Calculated properties

Q: What does LAK on r²SCAN geometries give for a Ga atom (bonded to 4 O; 2.90 Å from the defect) at an O vacancy holding one H (charge -1; as H on metal; the missing O was bonded to 2 Ga and 1 Zn; nearest metals Ga at 1.9 Å, Zn at 2.5 Å, Ga at 2.9 Å, Ga at 3.1 Å and In at 3.6 Å) in amorphous InGaZnO4 (remark: such values missed their lab check; a learned potential made the glass; metals trap two of the electrons, and in HSE06 such forms are almost never as stable as charge +1; includes a lasting rearrangement of the glass)?
A: The quadrupole coupling C_Q of ⁷¹Ga is 14.1 MHz.